DFT results

| formula | system | theory | remark | dissociation energy at 0 K [eV] |
|---|---|---|---|---|
| the gas-phase dissociation Co(EtCp)F⁺ → Co(EtCp)⁺ + F | - | ωB97M-V//ωB97X-D3(BJ) | not checked against measurements; a ground state's spin is unsure; spin-contaminated | 3.79 |
| gas-phase dissociation Ge(OH)(iPr-amd)⁻ (rearranged) → Ge(iPr-amd) + OH⁻ | iPr-amd: N,N'-diisopropylacetamidinato | ωB97M-V//ωB97X-D3(BJ) | not checked against measurements; the ion is at best metastable; a dipole-bound anion wouldn't show in this basis | 2.41 |